* film of palladium antimonide on germanium(110): r²SCAN with HSE06 band edges (remark: this method failed its lab check) electron barrier 0.67 eV, hole barrier -0.02 eV
* film of ZrIr2 on H-terminated diamond(100): r²SCAN with HSE06 band edges (remark: this method failed its lab check) electron barrier 4.07 eV, hole barrier 1.23 eV
* film of Cr3Ge on β-Ga2O3(100): r²SCAN with HSE06 band edges (remark: this method failed its lab check) electron barrier 0.46 eV, hole barrier 3.73 eV
* cobalt monosilicide (100) (P213)/calcium oxide (100) (Fm-3m) interface: r²SCAN+rVV10 with HSE06 band edges (remark: this method failed a lab check: a barrier's change between two metals on one substrate) electron barrier 2.05 eV, hole barrier 3.26 eV
* Sr(111) on GaN(11−20) (wurtzite structure): r²SCAN+rVV10 with HSE06 band edges electron barrier 1.17 eV
* dinickel germanide (101) (Pnma)/CuRhO2(10-14) (R-3m) interface: r²SCAN+rVV10 with HSE06 band edges (remark: this method failed a lab check: a barrier's change between two metals on one substrate) electron barrier 1.33 eV, hole barrier 0.96 eV
* film of palladium monosilicide on silicon(100), with segregated S: r²SCAN with HSE06 band edges (remark: this method failed its lab check) electron barrier 0.60 eV, hole barrier 0.52 eV
* film of beryllium on aluminum nitride (10-10): r²SCAN with HSE06 band edges (remark: this method failed its lab check) electron barrier 2.83 eV, hole barrier 2.78 eV
* Ni3Ge(111) (Pm-3m)/calcium fluoride (111) (Fm-3m) interface: r²SCAN+rVV10 with HSE06 band edges (remark: this method failed a lab check: a barrier's change between two metals on one substrate) electron barrier 3.87 eV, hole barrier 5.62 eV
* ScPd3(100) (Pm-3m)/magnesium fluoride (110) (P42/mnm) interface: r²SCAN+rVV10 with HSE06 band edges (remark: this method failed a lab check: a barrier's change between two metals on one substrate) electron barrier 2.59 eV, hole barrier 7.05 eV
* Sr5Si3 on Si(001), with segregated Sn: r²SCAN with HSE06 band edges (remark: this method failed its lab check) electron barrier 0.24 eV, hole barrier 0.88 eV
* RhGa on 3C-SiC(110): r²SCAN with HSE06 band edges (remark: this method failed its lab check) electron barrier 0.75 eV, hole barrier 1.47 eV